Calculated properties

Si (Fd-3m), substitutional Sn on the Si site at the interstitial-type Frank partial dislocation, Burgers vector 1/3⟨111⟩, line along ⟨110⟩, fault plane (111), core structure: 5/7 ring, with every atom fourfold, one defect per 15.4 Å of line | HSE06 on r2SCAN geometries (remark: the same calculation in r2SCAN missed its lab check) | binding energy to the dislocation (positive if they attract, charge 0) 0.69 eV
GaAs (F-43m), zinc on the gallium sublattice at the Ga-core 90° Shockley partial dislocation, Burgers vector 1/6⟨112⟩, line along ⟨110⟩, glide plane (111), core structure: glide set, with the double-period reconstruction, one defect per 16.0 Å of line | r2SCAN meta-GGA (remark: this method missed its lab check in Si; includes the potential of a charged line, which depends on the cell) | binding energy to the dislocation (positive if they attract, Fermi level at mid-gap, charge +1 at the core and -1 in the bulk) 0.15 eV | binding energy to the dislocation (positive if they attract, charge -1) -0.05 eV